Task: estimate the HSE06@PBE result for a freestanding sheet of ordered WS0.5Se1.5 in No. 12 (1L).
Answer: calculated smallest direct gap 2.125 eV

Task: estimate the PBE+D3(BJ) result for ordered WS1.5Se0.5 in No. 8.
Answer: volume 18.0 Å³/atom

Q: What does WC give for a neutral sodium-on-bismuth antisite (NaBi) in CuAu-type NaBi (32-atom supercell)?
A: The density of states within about 0.4 eV of the Fermi level is 0.383 states/eV per atom.

Task: estimate the MACE-MPA-0 (machine-learned potential) result for a tungsten-for-zirconium substitution (WZr) in AlZr in No. 187 (substituted fraction x = 1/18).
Answer: substitution energy 1.04 eV

Q: What does PBEsol give for a lithium-for-sodium substitution (LiNa) (9-fold site) in Na6S5O in No. 143 (substituted fraction x = 1/18)?
A: The lattice constant a is 7.433 Å, the lattice constant c is 5.291 Å, the mean distance from the doped site to its nearest neighbour is 1.920 Å and the change in volume per atom is -1.248 %.

Q: What does PBE give for Mg8Si3Ge in Pm-3m?
A: The transverse speed of sound in a polycrystal is 4.369 km/s and the elastic Debye temperature is 515.0 K.

Task: estimate the vdW-DF-cx result for the (010) surface of Na2SeO4 in Fddd (10.4 Å film).
Answer: electron affinity 3.61 eV

Task: estimate the PBEsol result for Se substituting for S in pyrite-type NiS2 in Pa-3 (12.5% Se).
Answer: lattice constant a 5.566 Å, mean distance from the doped site to its 4 nearest neighbours 2.351 Å and change in volume per atom 2.472 %

Task: estimate the PET-MAD-S 1.6+D3(BJ) (machine-learned potential) result for a neutral antimony-on-sulfur antisite (SbS) (site 1 of 3) in Sb2STe2 in No. 1 (30-atom supercell, referenced to the pure elements).
Answer: defect formation energy 0.52 eV

Task: estimate the PBE0 result for LiCuBr2 in No. 31.
Answer: calculated widest gap near the Fermi level 3.935 eV and calculated gap between filled and empty levels 3.935 eV

Q: What does r²SCAN give for Nb5V2 in No. 12?
A: The density of states within about 0.2 eV of the Fermi level is 1.455 states/eV per atom.

Q: What does r²SCAN give for the (11-20) surface of delta-WN in P-6m2 (8.6 Å film)?
A: The surface energy is 1.83 J/m2.

Q: What does PBE give for Na4Br3F in Pm-3m?
A: The shear modulus (Hill average) is 12.63 GPa, the Young's modulus (Hill average) is 31.70 GPa, the highest zone-centre vibration of the computed cell is 182.5 cm⁻¹, the Poisson's ratio (Hill average) is 0.255, the longitudinal speed of sound in a polycrystal is 3.609 km/s and the transverse speed of sound in a polycrystal is 2.071 km/s.

Q: What does PBE+D3(BJ) give for In3Sb3SeTe2S6 in Cm?
A: The energy of formation is -0.40 eV/atom.

Task: estimate the revPBE result for HfIrSi2 (100) in No. 31 (8.1-Å-thick slab).
Answer: density of states within about 0.2 eV of the Fermi level 0.438 states/eV per atom

Q: What does PBE give for a tantalum-for-titanium substitution (TaTi) in ordered Hf0.5Ti0.5Si in No. 26 (Ta doping level: 25%) (remark: doubtful: the average over energy may be far from the value at the Fermi level itself, and can even change the other way)?
A: The density of states within about 0.4 eV of the Fermi level is 0.373 states/eV per atom.

Task: estimate the PBE+D3 result for a sulfur-for-phosphorus substitution (SP) (3-fold site) in InBP2 in No. 160 (biaxially strained by -1% in the ordered crystal's own (0001) plane, 1 out of 14).
Answer: density of states within about 0.4 eV of the Fermi level 0.161 states/eV per atom

Task: estimate the r²SCAN result for a neutral niobium monovacancy (VNb) in Nb2CP in No. 194 (32-atom supercell, referenced to the pure elements).
Answer: defect formation energy 3.65 eV

Q: What does PBE give for LiSbTe2 (10-10) in No. 164 (14.8-Å-thick slab)?
A: The electron affinity is 4.09 eV.

In the lab, bulk Al2O3 (α, R-3c) shows a band gap of 8.8 eV (direct).
Task: estimate the HSE06@PBE result for the (0001) surface of alpha-Al2O3 in R-3c (6.5 Å film).
Answer: calculated smallest direct gap 6.873 eV

Task: estimate the PBEsol result for Si2GeC in P-4m2 (remark: doubtful: the cell and its end members may not have kept one structure).
Answer: energy of mixing from SiC and SiGe in the F-43m structure 406.1 meV/atom

Task: estimate the PBE+D3(BJ) result for Mo4S6SeTe in No. 6.
Answer: lattice constant a 5.542 Å, lattice constant b 3.205 Å and lattice constant c 12.40 Å

Task: estimate the PBEsol result for a neutral In-on-Sb antisite in InAlSb2 in P-4m2 (32-atom cell, from the pure elements).
Answer: defect formation energy 1.74 eV

Task: estimate the PBEsol result for Ti3Co2PtGeSi2 in No. 38.
Answer: energy of formation -0.84 eV/atom

Task: estimate the LDA result for AgCdIn (110) in No. 69 (7.0-Å-thick slab) (remark: doubtful).
Answer: density of states within about 0.2 eV of the Fermi level 0.464 states/eV per atom

Task: estimate the r²SCAN result for AgReO4 (001) in No. 88 (8.5-Å-thick slab).
Answer: mean distance to the nearest neighbour 1.874 Å, distance between the film's outermost nuclei 7.820 Å and shortest distance between two atoms 1.733 Å

Task: estimate the PET-MAD-S 1.6+D3(BJ) (machine-learned potential) result for LiBiI4 in No. 74.
Answer: shear modulus (Hill average) 8.18 GPa, Young's modulus (Hill average) 20.66 GPa, highest zone-centre vibration of the computed cell 237.2 cm⁻¹, Poisson's ratio (Hill average) 0.262, longitudinal speed of sound in a polycrystal 2.167 km/s and transverse speed of sound in a polycrystal 1.230 km/s

Q: What does PBEsol give for In2Ga2P2SbAs in No. 8?
A: The volume is 25.5 Å³/atom.

Q: What does LDA give for a fluorine-for-oxygen substitution (FO) (next to 2 Hf and 1 Nb) in TiHf2NbO8 in No. 12 (F doping level: 6.25%) (remark: doubtful)?
A: The density of states within about 0.4 eV of the Fermi level is 0.437 states/eV per atom.

Task: estimate the rev-vdW-DF2 result for a neutral Se vacancy (site 3 of 3) in Ta2PdSe6 in C2/m (27-atom cell).
Answer: mean outward shift of the defect site's first shell of neighbours 0.054 Å and largest shift of a host atom 0.119 Å

Measurements on bulk LiGaO2 (Pna21) find a band gap of 5.2 eV.
Q: What does r²SCAN give for LiGaO2 (110) in No. 123 (8.5-Å-thick slab)?
A: The calculated smallest direct gap is 1.610 eV.

Q: What does PBEsol give for a neutral carbon monovacancy (VC) (next to 6 Ti) in WTi3C4 in No. 166 (32-atom supercell)?
A: The mean outward shift of the defect site's first shell of neighbours is 0.075 Å and the largest shift of a host atom is 0.088 Å.